compound  case  method  remark  result
amorphous mixed oxide of indium, gallium and zinc in the atomic proportions 3:1:2  In atom (bonded to 6 O; 3.62 Å from the defect) at interstitial H (charge -1; as a hydroxyl; nearest metals Zn at 2.4 Å, Zn at 2.5 Å, Ga at 2.9 Å, Ga at 3.2 Å and In at 3.3 Å)  HSE06 on r2SCAN geometries  such values missed their lab check, which had only other elements; a learned potential made the glass; it may ionize in a larger cell; metals trap two of the electrons, and in HSE06 such forms are almost never as stable as charge +1; includes a lasting rearrangement of the glass; the sign means little, as η is near 1  C_Q(¹¹⁵In) 58 MHz
amorphous mixed oxide of indium, gallium and zinc in the atomic proportions 10:1:1  In atom (bonded to 5 O at 2.09 to 2.31 Å), defect-free, quenched sample 5  LAK on r2SCAN geometries  such values missed their lab check, which had only other elements; a learned potential made the glass  C_Q(¹¹⁵In) 230 MHz
amorphous mixed oxide of indium, gallium and zinc in the atomic proportions 1:4:1  In atom (with a share of the trapped electrons; neighbours O at 2.08, 2.12, 2.18, 2.54 and 2.60 Å; nearest metal Ga at 3.01 Å; 1.94 Å from the defect) at an O vacancy (charge 0; the missing O was bonded to 1 In and 2 Ga; nearest metals Ga at 1.3 Å, In at 1.9 Å, Ga at 2.0 Å, Zn at 3.3 Å and Ga at 3.4 Å)  LAK on r2SCAN geometries  such values missed their lab check, which had only other elements; a learned potential made the glass  C_Q(¹¹⁵In) -163 MHz; quadrupolar asymmetry parameter ηQ 0.79
non-crystalline In-Zn oxide of metal composition In:Zn = 2:1  In atom (with a share of the trapped electrons; neighbours O at 2.18, 2.18 and 2.21 Å; nearest metal Zn at 2.76 Å; 2.22 Å from the defect) at an O vacancy (charge 0; the missing O was bonded to 1 In and 3 Zn; nearest metals Zn at 1.9 Å, In at 2.2 Å, Zn at 2.3 Å, Zn at 2.3 Å and In at 3.3 Å)  LAK on r2SCAN geometries  such values missed their lab check, which had only other elements; a learned potential made the glass; includes a lasting rearrangement of the glass  C_Q(¹¹⁵In) -256 MHz; quadrupolar asymmetry parameter ηQ 0.68